Simulation summary

- BaRhPdBi2 [P-1], Sb substituting for Bi (5-fold site), 1 in 12: r2SCAN lattice constant a 4.911 Å, lattice constant b 4.924 Å, lattice constant c 10.58 Å, mean distance from the doped site to its 5 nearest neighbours 2.673 Å, change in volume per atom -0.595 %
- rhombohedral GaS [R-3m, #166], Zr-for-Ga substitution, 1/14 substitution: r²SCAN+D3(BJ) lattice constant a 3.637 Å, lattice constant c 22.57 Å, mean distance from the doped site to its 4 nearest neighbours 2.565 Å, change in volume per atom -0.157 %
- LiBa5Nb4O15 [R-3m], N substituting for O (site 1 of 3), 1 in 15: r2SCAN lattice constant a 5.816 Å, lattice constant c 35.77 Å, mean distance from the doped site to its 2 nearest neighbours 1.969 Å, change in volume per atom 0.499 %
- orthorhombic InGa7P8 [Amm2, #38], As-for-P substitution (site 3 of 4), 1/16 substitution: r2SCAN lattice constant a 7.815 Å, lattice constant b 7.813 Å, lattice constant c 11.03 Å, mean distance from the doped site to its 4 nearest neighbours 2.434 Å, change in volume per atom 0.723 %
- La8Ge5Te [I-4], Sn substituting for Ge (site 1 of 2), 1 in 10: r2SCAN lattice constant a 9.483 Å, lattice constant c 9.425 Å, mean distance from the doped site to its 8 nearest neighbours 3.325 Å, change in volume per atom 1.251 %
- rhombohedral SrLaTeSe [R3m, #160]: r2SCAN lattice constant a 4.471 Å, lattice constant c 22.46 Å, density 5.549 g/cm³, mean distance to the nearest neighbour 3.142 Å, shortest distance between two atoms 3.100 Å
- BaAl2Ti2O8 [P-3], Ge substituting for Al, 1 in 4: r2SCAN lattice constant a 5.565 Å, lattice constant c 8.024 Å, mean distance from the doped site to its 4 nearest neighbours 1.762 Å, change in volume per atom 1.175 %
- L12 Ag3In, Nb-for-Ag substitution, 1/24 substitution: r2SCAN lattice constant a 4.189 Å, mean distance from the doped site to its 12 nearest neighbours 2.969 Å, change in volume per atom 0.256 %
- tetragonal Sr2MgAu4Si3 [P-4m2, #115], Ni-for-Si substitution (4-fold site), 1/12 substitution: r2SCAN lattice constant a 4.409 Å, lattice constant c 10.59 Å, mean distance from the doped site to its 4 nearest neighbours 2.708 Å, change in volume per atom 0.059 %
- delafossite AgInO2 [R-3m, #166], Zr-for-In substitution, 1/7 substitution: r2SCAN lattice constant a 3.293 Å, lattice constant c 19.12 Å, mean distance from the doped site to its 6 nearest neighbours 2.122 Å, change in volume per atom 1.444 %
- rhombohedral Ga5N2P2Sb [R3m, #160]: r2SCAN lattice constant a 3.671 Å, lattice constant c 46.35 Å, density 5.160 g/cm³, mean distance to the nearest neighbour 2.154 Å, shortest distance between two atoms 1.914 Å
- trigonal Pb4Sn2SeTe5 [P3m1, #156], Sb-for-Sn substitution (next to 3 Se and 3 Te), 1/6 substitution: r2SCAN lattice constant a 4.526 Å, mean distance from the doped site to its 6 nearest neighbours 3.074 Å